| Crystal | Space group | System | Functional | Result |
|---|---|---|---|---|
| CuScCr4S8 | F-43m | - | HSE06 fit to orders, Monte Carlo | Curie temperature from HSE06 energy mapping 106 K |
| Y$_{4}$Sc$_{5}$Zr$_{2}$Rh$_{9}$B$_{16}$ | P6/mmm, No. 191 | temperature: 1600 | PET-MAD, by classical dynamics | average linear CTE (300–1600 K, MD with a universal MLIP) 9.4 ppm/°C |